Ba2ZnTe2F2 in P-4m2, #115, sheared by +2.25% between the [001] and [100] axes
functional: r²SCAN
lowest optical phonon at the zone centre (negative if imaginary): 62.59 cm⁻¹
mean electronic relative permittivity: 5.201
long-wavelength refractive index (mean over directions): 2.280

CsTlTaSI5 in Imm2
functional: HSE
volume: 43.5 Å³ per atom

Zr3S2Se4 in R3, #146, -1% [0001] uniaxial strain
functional: rVV10
remark: without LO-TO splitting
highest zone-center phonon: 289 cm⁻¹

LiFeBr4 in I-4, #82, keeping the LiFeCl4 lattice
functional: GGA-PBEsol
lowest optical phonon at the zone centre (negative if imaginary): 46.42 cm⁻¹

ZrNi6Al in P4/mmm, +3% biaxial strain in the (110) plane, other dimensions held
functional: LDA
density of states within about 0.2 eV of the Fermi level: 0.825 states/eV per atom

CdSc2ZrO in P4/mmm, #123, keeping the MgSc2ZrO lattice
functional: GGA-PBEsol
resistivity times mean free path, ρλ (along c): 13.22 10⁻¹⁶ Ω m²

Rb2Mg3SiAs4 in C222, #21
functional: GGA-PBEsol
elastic Debye temperature: 231.9 K

CaPtSn2Si in I4mm, #107
functional: HISS
volume: 22.3 Å³ per atom

MnCo2Ge in Fm-3m, #225, at p = 2.5 GPa
functional: PET-OMat-S (machine-learned potential)
volume: 11.7 Å³ per atom

NiPd2Zn in Fm-3m, #225
functional: PET-OMat-S (machine-learned potential)
lowest optical phonon at the zone centre (negative if imaginary): 143.2 cm⁻¹

ordered Sc0.75In0.25N in Pm-3m, #221
functional: LDA
calculated band gap: 0.38 eV

Sc2ZnAl3 in R-3m, #166, under biaxial strain of +1.5% in the (0001) plane
functional: r2SCAN-L
density of states within about 0.2 eV of the Fermi level: 0.712 states/eV per atom
energy relative to the unstrained cell: 4.686 meV/atom
mean in-plane stress, positive in tension: 3.141 GPa

Hf2C in P-31m, #162, keeping the Nb2C lattice
functional: GGA-PBEsol
lowest optical phonon at the zone centre (negative if imaginary): 65.32 cm⁻¹

CaSnBr4 in C2/m
functional: optB88-vdW
calculated smallest direct gap: 2.636 eV

NdPdGa6 in P4/mmm, #123
functional: HSEsol
density of states within about 0.2 eV of the Fermi level: 0.504 states/eV per atom
spin polarisation near the Fermi level: 48.21 %
largest spin moment on one atom: 3.492 μB

HfBi2 in P4/nmm, #129
functional: OFR2
density of states within about 0.2 eV of the Fermi level: 0.390 states/eV per atom

Ca2MgPd2 in Immm
functional: SevenNet-0 (machine-learned potential)
formation energy: -0.68 eV per atom

Hg6S2Se3Te in P3m1, #156
functional: GGA-PBEsol
lowest optical phonon at the zone centre (negative if imaginary): 14.53 cm⁻¹
mean lattice thermal conductivity at 300 K: 0.418 W/(m K)
lattice thermal conductivity across the c axis at 300 K: 0.451 W/(m K)
mean lattice thermal conductivity at 300 K with a single isotope of each element: 0.419 W/(m K)

ordered Mg0.4Cd0.6Se0.4S0.6 in Cm, #8
functional: PET-OMat-S (machine-learned potential)
volume: 26.3 Å³ per atom

tetradymite-type Bi2Te2Se, +3% [1-100] uniaxial strain
functional: r2SCAN+D3(BJ)-ATM
volume: 33.5 Å³ per atom

Ca2LaNbO6 in R3, #146, at p = 8 GPa
functional: GGA-PBEsol
volume: 13.3 Å³ per atom

HfMn2Cu2Zn in Imm2, #44
functional: vdW-DF2
formation energy: 0.02 eV per atom

LaMg2Zn2 in C2/m, #12
functional: LDA
formation energy: -0.17 eV per atom

Na2InScSeS3 in Pm, #6
functional: MACE-MPA-0 (machine-learned potential)
bulk modulus: 45 GPa

Sr4O2IBr3 in Cm
functional: r2SCAN+D3(BJ)
remark: doubtful: it includes the strain energy of another functional's geometry
energy of mixing from Sr2OI2 and Sr2OBr2 in the Ibam structure: 7.894 meV/atom

PbCd2Se3 in Imm2, #44
functional: r²SCAN
lowest optical phonon at the zone centre (negative if imaginary): 22.12 cm⁻¹
mean electronic relative permittivity: 6.650
long-wavelength refractive index (mean over directions): 2.579

SnZn4Se5 in Imm2, #44
functional: HSE
volume: 25.6 Å³ per atom

Cu2CdSiS2Se2 in Fmm2
functional: PBEsol+D3
remark: without LO-TO splitting
highest zone-center phonon: 482 cm⁻¹

Ta2Se in P4/nmm, #129, under biaxial strain of +2% in the (001) plane
functional: rVV10
remark: without LO-TO splitting
highest zone-center phonon: 208 cm⁻¹

HfFeIrAl in F-43m, on the lattice of HfFeIrIn
functional: LDA
largest spin moment on one atom: 0.000 μB

Al3BN4 in P-43m, #215, under biaxial strain of -0.5% in the (110) plane
functional: r²SCAN
density: 3.356 g/cm³
mean distance to the nearest neighbour: 1.733 Å
shortest distance from B to its first shell of neighbours: 1.649 Å
longest distance from B to its first shell of neighbours: 1.658 Å
strain normal to the (110) plane: 0.243 %

CaF2 in Fm-3m, +1% uniaxial strain along [110]
functional: r²SCAN
lowest optical phonon at the zone centre (negative if imaginary): 252.3 cm⁻¹
mean electronic relative permittivity: 2.189
long-wavelength refractive index (mean over directions): 1.480
observed: unstrained CaF2 (Fm-3m): refractive index 1.434 (average index); unstrained CaF2 (fluorite, Fm-3m): electronic permittivity 2.06 (at optical frequencies)